First-principles data

| Compound | Case | Method | Remark | Shortest interfacial Cl-Hf bond, adsorbate Cl to substrate Hf [Å] | Shortest interfacial Mo-O bond, adsorbate Mo to substrate O [Å] | Shortest H···O hydrogen-bond distance (surface N-H donor) [Å] | Largest Mo-Cl bond length change, adsorbed minus free molecule [Å] | Largest Mo-O bond length change, adsorbed minus free molecule [Å] |
|---|---|---|---|---|---|---|---|---|
| MoO2Cl2 on aminated m-HfO2(001) with 3.8 nm⁻² of bridging NH2 and 3.8 nm⁻² of bridging OH | molecular adsorption, coverage 0.95 nm⁻² | r2SCAN+rVV10 | the surface is metastable, as it has a lower form | 2.72 | 1.98 | 2.16 | 0.377 | 0.032 |